Compound & Symmetry & Case & Method & Result \\
\hline
rhombohedral MgCdZn2S4 & R3m, no. 160 & -3.6% uniaxial deformation along [11-20], cell otherwise fixed & r2SCAN & average nearest-neighbor distance 2.349 angstrom; shortest Cd–neighbor distance in the first coordination shell 2.468 angstrom; first-shell Cd bond distance (max.) 2.508 angstrom \\
orthorhombic PbO & Pmn2_1, no. 31 & with the lattice vectors of SnO & r2SCAN+rVV10 & average nearest-neighbor distance 2.227 angstrom; ⟨d⟩ from the Pb site to its 3 NNs 2.263 angstrom \\
trigonal BaLa & P-3m1, no. 164 & with the lattice vectors of BaSr & PBEsol & average nearest-neighbor distance 3.986 angstrom; ⟨d⟩ from the La site to its 12 NNs 4.119 angstrom \\
monoclinic ZrMoSi2 & P2_1/m, no. 11 & with the lattice vectors of ZrTiSi2 & r2SCAN & average nearest-neighbor distance 2.548 angstrom; ⟨d⟩ from the Mo site to its 7 NNs 2.675 angstrom \\
tetragonal In4SbPBi2 & I-4, no. 82 & (001) biaxial strain, ε∥ = +3%, ε⊥ = 0 & r2SCAN & average nearest-neighbor distance 2.758 angstrom; shortest Sb–neighbor distance in the first coordination shell 2.886 angstrom; first-shell Sb bond distance (max.) 2.886 angstrom \\
orthorhombic MgCd2S3 & Immm, no. 71 & strained +3% in shear between [010] and [001] & r2SCAN & average nearest-neighbor distance 2.660 angstrom; shortest Mg–neighbor distance in the first coordination shell 2.632 angstrom; first-shell Mg bond distance (max.) 2.692 angstrom \\
orthorhombic RbAgGaF5 & Pmmm, no. 47 & with the lattice vectors of RbKGaF5 & r2SCAN & average nearest-neighbor distance 2.138 angstrom; ⟨d⟩ from the Ag site to its 10 NNs 2.851 angstrom \\
tetragonal Rh5Cd & P4/mmm, no. 123 & +2.4% uniaxial deformation along [110], cell otherwise fixed & r2SCAN & average nearest-neighbor distance 2.674 angstrom; shortest Rh–neighbor distance in the first coordination shell 2.642 angstrom; first-shell Rh bond distance (max.) 2.916 angstrom \\
SnSi2 & C2/m & on the lattice of GeSi2 & r2SCAN & average nearest-neighbor distance 2.309 angstrom; ⟨d⟩ from the Sn site to its 4 NNs 2.514 angstrom \\
trigonal Ba2CaSe3 & P-3m1, no. 164 & with the lattice vectors of Ba2CaTe3 & r2SCAN & average nearest-neighbor distance 3.389 angstrom; ⟨d⟩ from the Se site to its 6 NNs 3.421 angstrom \\
tetragonal In4GeS3 & I4/mmm, no. 139 & +2% uniaxial deformation along [100], cell otherwise fixed & r2SCAN & average nearest-neighbor distance 2.793 angstrom; shortest Ge–neighbor distance in the first coordination shell 2.781 angstrom; first-shell Ge bond distance (max.) 2.866 angstrom \\
orthorhombic La2PdSi & Amm2, no. 38 & with the lattice vectors of La2CuSi & r2SCAN & average nearest-neighbor distance 2.878 angstrom; ⟨d⟩ from the Pd site to its 2 NNs 2.600 angstrom \\